| crystal | case | theory | remark | defect formation enthalpy with the Fermi energy at midgap [eV] | most stable charge state with the Fermi level at midgap [e] |
|---|---|---|---|---|---|
| zincblende InSb | As_i center, with the pure elements as reservoirs | r2SCAN+rVV10 with HSE06 band edges | an unsure finite-size correction; a lower state may be missing; not checked against measurements | 1.95 | 1 |
| tausonite (SrTiO3) | Si_Sr center, with the pure elements as reservoirs | rev-vdW-DF2 with HSE06 band edges | the perfect host is probably unstable at 0 K; not checked against measurements | 2.29 | 2 |